{"compound": "PH3* → PH2* + H* on the Al-terminated Ni2Al3(10-11) surface", "method": "harmonic transition-state theory on r²SCAN+rVV10//rev-vdW-DF2", "remark": "the same calculation in rev-vdW-DF2 missed its lab check on barriers", "log10 of the rate constant of the forward reaction in s⁻¹ at 200 °C": 8.9, "log10 of the rate constant of the forward reaction in s⁻¹ at 300 °C": 9.4, "log10 of the rate constant of the forward reaction in s⁻¹ at 400 °C": 9.9, "log10 of the reverse rate coefficient in s⁻¹ per surface site at 300 °C, for unit coverages of the reacting species": -1.2, "log10 of the reaction probability per gas-surface collision at 300 °C": -0.1}
{"compound": "*CCF3 → *CCF2 + *F over Rh(100)", "method": "harmonic transition-state theory on optB88-vdW//rev-vdW-DF2", "remark": "the same calculation in rev-vdW-DF2 missed its lab check on barriers", "log10 of the rate constant of the forward reaction in s⁻¹ at 200 °C": 3.5, "log10 of the rate constant of the forward reaction in s⁻¹ at 300 °C": 5.2, "log10 of the rate constant of the forward reaction in s⁻¹ at 400 °C": 6.4, "log10 of the reverse rate coefficient in s⁻¹ per surface site at 300 °C, for unit coverages of the reacting species": 5.2}
{"compound": "reaction CH3OH* + O* → CH3O* + OH* on Ru(0001) precovered with 5.9 O per nm²", "system": "supercell area of 1.02 nm²", "method": "harmonic transition-state theory on RPBE//rev-vdW-DF2", "log10 of the forward reaction rate per site in s⁻¹ at unit coverages and 200 °C": 9.0, "log10 of the forward reaction rate per site in s⁻¹ at unit coverages and 300 °C": 9.8, "log10 of the forward reaction rate per site in s⁻¹ at unit coverages and 400 °C": 10.3, "log10 of the reverse rate coefficient in s⁻¹ per surface site at 300 °C, for unit coverages of the reacting species": 13.1}
{"compound": "transfer of one hydrogen atom from CH3CH2OH* to the surface, leaving CH3CH2O*, on Mo(110) initially covered with 2.3 EtCp groups/nm²", "system": "supercell area of 1.75 nm²", "method": "harmonic transition-state theory on optB88-vdW//rev-vdW-DF2", "remark": "the same calculation in rev-vdW-DF2 missed its lab check on clean surfaces' barriers", "log10 of the rate constant of the forward reaction in s⁻¹ at 200 °C": 11.9, "log10 of the rate constant of the forward reaction in s⁻¹ at 300 °C": 11.8, "log10 of the rate constant of the forward reaction in s⁻¹ at 400 °C": 11.8, "log10 of the reverse rate coefficient in s⁻¹ per surface site at 300 °C, for unit coverages of the reacting species": -3.5}